Computed values

formula	symmetry	system	theory	remark	result	expt.
Cd7SnS2Se6	P1	neutral S vacancy (next to 4 Cd and 2 Sn), 32-atom cell	HSE06	-	calculated ε(lowest unoccupied) − ε(highest occupied) 0.000 eV	-
Mg$_7$CoGe$_6$O$_{21}$	P-1	dopants close together	PBEsol	doubtful: the cells may differ in a second way, such as a distortion that only some of them made, so their differences needn't come from the stated change	E$_{int}$ of the pair (< 0 for attraction) -0.361 eV	-
Sc$_6$IrSe$_2$	P-62m	-	r2SCAN	-	V/N 20.2 Å³/atom	-
YZrZn$_2$	-	(110) slab, thickness: approx. 7 Å, indexing: ordered cell, substitution: La for outermost Y	WC	-	density of electronic states g(E) within roughly 0.2 eV on either side of the Fermi level 1.130 states/eV per atom	-
ordered Mg$_{0.5}$Cd$_{0.5}$S	Cm	(0 1 0)-oriented surface, 10.2 Å slab	HSE06	-	calculated bandgap energy 3.41 eV	-
Zr$_2$NbBi	P4/mmm	(1 1 0)-oriented surface, 15.5 Å slab	MACE-MPA-0 (machine-learned potential)	-	surface energy γ 1.15 J/m2	-
Ni2CuAl2	R3m	(11-20) surface, 9.3 Å film	r2SCAN	-	E$_{vac}$ − E$_F$ 4.42 eV	-
KLaS$_2$	R-3m	(11-20)-oriented surface, 12.7 Å slab	HISS+SOC	-	electron affinity χ 1.68 eV	-
SrInGeH	P3m1	substitutional Sn on the Ge site (Sn$_{\mathrm{Ge}}$), 1 of 9 replaced	HSE06	-	calculated max. energy gap near E$_F$ 0.919 eV; calculated ε(lowest unoccupied) − ε(highest occupied) 0.919 eV	-
RbCuO$_2$	P2$_1$/m	-	HSE06	-	a 4.871 Å; lattice constant b 5.409 Å; c-axis length 6.454 Å; theoretical density 3.817 g/cm3; average nearest-neighbour interatomic distance 2.066 Å; mean bond length at the Cu site for 4-fold coordination 1.818 Å	-
Mn$_3$Fe$_2$Pd$_2$Ni$_3$	P4mm	substitutional Au on the Pd site (Au$_{\mathrm{Pd}}$) (next to 8 Fe and 4 Pd), x_Au = 25%	EV93	-	density of electronic states g(E) within roughly 0.4 eV on either side of the Fermi level 0.676 states/eV per atom; spin polarization near the Fermi level -51.54 %; cell spin magnetic moment 39.25 μB; maximum spin magnetic moment on a single atom 3.664 μB	-
cubic perovskite KTaO$_3$	-	substitutional H on the O site (H$_{\mathrm{O}}$), 1 of 24 replaced	r2SCAN	-	a 3.992 Å; average distance from the impurity site to the 2 nearest atoms 2.070 Å; volume change per atom 0.138 %	-
TiNb	P4/nmm	(0 0 1)-oriented surface, 6.4 Å slab	MGGAC	-	E$_{vac}$ − E$_F$ 3.42 eV	-
YCu$_2$BiO$_2$Se$_2$	P4mm	substitutional P on the Se site (P$_{\mathrm{Se}}$) (site 1 of 2), 1 of 8 replaced	optB88-vdW	doubtful	cell spin magnetic moment 0.332 μB; maximum spin magnetic moment on a single atom 0.047 μB	-
AgBiSb$_2$Te$_4$	I4/mmm	-	HISS	-	V/N 30.0 Å³/atom	-
Si$_2$Te$_3$	P-31m	nanosheet, 1 monolayer	rVV10	-	calculated bandgap energy 0.00 eV	bulk Si2Te3 (P-31c): band gap = 2.2 eV
Cd$_2$HgTe$_3$	Imm2	(0 1 0)-oriented surface, 20.7 Å slab	LDA	-	electron affinity χ 4.59 eV	-
GeTiTe$_3$	-	substitutional P on the Te site (P$_{\mathrm{Te}}$) in a sheet, 1 of 24 replaced	LDA	doubtful	E$_{vac}$ − E$_F$ 4.81 eV	-
MoPtNi$_4$	F-43m	neutral Pt-site vacancy (V$_{\mathrm{Pt}}$), 24-atom simulation cell	r2SCAN	-	mean outward displacement of first-shell atoms from the defect site -0.014 Å; largest displacement magnitude among host-lattice atoms 0.028 Å	-
UO$_2$F$_2$	-	substitutional H on the F site (H$_{\mathrm{F}}$) in a sheet, 1 of 14 replaced	PBEsol+U	-	VBM depth below vacuum 8.79 eV	-
Pt4Au	-	(101) film, about 10 Å thick ({531} on the underlying cubic axes), with Pd for the outermost Pt	PBEsol	-	average nearest-neighbour interatomic distance 2.669 Å; out-of-plane distance between the outermost atoms 8.947 Å; shortest interatomic distance between a substituted site and the remainder of the film 2.635 Å	-
CuAu-type NbIr	-	substitutional Y on the Nb site (Y$_{\mathrm{Nb}}$), 1 of 16 replaced	r²SCAN+SOC	-	density of electronic states g(E) within roughly 0.4 eV on either side of the Fermi level 0.810 states/eV per atom	-
Ta3WO6	R3	V substituting for Ta (site 3 of 3), 1 in 12	r²SCAN+D3(BJ)	-	spin polarization near the Fermi level 3.96 %; cell spin magnetic moment 0.807 μB; maximum spin magnetic moment on a single atom 2.081 μB	-
ordered Sn$_{0.8}$Ge$_{0.2}$Se$_2$	C2/m	-	HSE03	-	calculated bandgap energy 0.86 eV	-